formula & system & theory & remark & result \\
\hline
amorphous Al2O3 with 7.2 OH per nm² & surface O atom (bonded to H and Al, and to In of the adsorbate; 0.5 Å below the adsorbate-free surface's top heavy atom) beside the adsorbed product of the step O-H* + InMe3 → O-InMe2* + CH4, coverage 0.90 per nm² & HSE06 ΔSCF on r2SCAN+rVV10 geometries & its lab check passed, but had no case like this; one small patch, and a learned potential made the glass; the surface is metastable, as it has a lower form; the product may have lower forms & O 1s BE (vs. E_vac of the adsorbate-free surface, one-point calibration to experiment) 537.24 eV; XPS chemical shift of O 1s from the substrate component 1.25 eV \\
bare monoclinic ZrO2(-111) & surface O atom (bonded to 2 Zr, and to Si of the adsorbate; level with the adsorbate-free surface's top heavy atom) beside intact adsorbed SiH4, coverage 0.75 per nm² & r2SCAN ΔSCF on r2SCAN+rVV10 geometries & its lab check passed, but had no case like this; at best metastable, as a reacted form is lower & O 1s BE (vs. E_vac of the adsorbate-free surface, one-point calibration to experiment) 535.10 eV; XPS chemical shift of O 1s from the substrate component -0.05 eV; ΔBE_initial(O 1s) vs. substrate peak -0.52 eV; final-state component of the O 1s CLS (referenced to the substrate line) 0.47 eV \\
aminated monoclinic HfO2(001), with 3.8 bridging NH2 and 3.8 bridging OH per nm² & O atom (in C6O6W; bonded to C; 3.3 Å above the adsorbate-free surface's top heavy atom; one of 3 alike) of reacted W(CO)6 (turned into C6H2NO6W (with NH2 from the slab, on Hf)), coverage 0.95 per nm² & HSE06 ΔSCF on r2SCAN+rVV10 geometries & its lab check passed, but had no case like this; the surface is metastable, as it has a lower form; other products may be lower & O 1s BE (vs. E_vac of the adsorbate-free surface, one-point calibration to experiment) 537.82 eV; XPS chemical shift of O 1s from the substrate component 3.13 eV \\
bare anatase TiO2(101) & surface O atom (bonded to 3 Ti, and to Si of the adsorbate; 0.3 Å below the adsorbate-free surface's top heavy atom) beside intact adsorbed SiF4, coverage 0.86 per nm² & r2SCAN ΔSCF on r2SCAN+rVV10 geometries & its lab check passed, but had no case like this; at best metastable, as a reacted form is lower & O 1s BE (vs. E_vac of the adsorbate-free surface, one-point calibration to experiment) 537.12 eV; XPS chemical shift of O 1s from the substrate component 1.53 eV; ΔBE_initial(O 1s) vs. substrate peak 0.61 eV; final-state component of the O 1s CLS (referenced to the substrate line) 0.92 eV \\
amorphous SiO2 with 4.1 OH per nm² & surface O atom (bonded to Si, and to Mo of the adsorbate; 0.5 Å below the adsorbate-free surface's top heavy atom; one of 2 alike) beside the adsorbed product of the step O-H* + (O)2MoCl3* → (O)3MoCl2* + HCl (earlier: MoCl5 binds at O-H and loses Cl as HCl, then the grafted group loses Cl as HCl to another O-H), coverage 0.69 per nm² & r2SCAN ΔSCF on r2SCAN+rVV10 geometries & its lab check passed, but had no case like this; one small patch, and a learned potential made the glass; the surface is metastable, as it has a lower form; the product may have lower forms & O 1s BE (vs. E_vac of the adsorbate-free surface, one-point calibration to experiment) 537.69 eV; XPS chemical shift of O 1s from the substrate component -0.52 eV; ΔBE_initial(O 1s) vs. substrate peak 0.59 eV; final-state component of the O 1s CLS (referenced to the substrate line) -1.11 eV \\